Calculated properties

crystal, case, method, remark, anharmonic wavenumber (Morse estimate) [cm-1]
"α-Al₂O₃(0001) (hydroxylated, bridging OH: 15.3 nm⁻²)", "band of the O-H stretch of hydrogen-bonded OH bonded to two Al (the lower in wavenumber of 2 such; one mode per cell) at the reacting site before the step O-SiMe3* + Al2Me6 → O-Al2Me5* + SiMe4 (earlier: SiMe3(NMe2) binds at O-H and loses NMe2 as HNMe2), computational cell 1.4 nm² in area", r2SCAN+rVV10, such values missed their lab check in r2SCAN+rVV10; rough for a hydrogen-bonded group, 3388